NaYCo6F16 (space group I422) / r2SCAN+U / calculated band gap: 4.30 eV
In2SeS2 (space group P-3m1, trigonal) / DFT-r2SCAN / calculated band gap: 0.63 eV
ZnHf(BO3)2 (space group R-3, rhombohedral) / r2SCANh / calculated band gap: 6.25 eV
Al2V4O9 (space group P-3c1, trigonal) / DFT-HSE06 / calculated band gap: 2.21 eV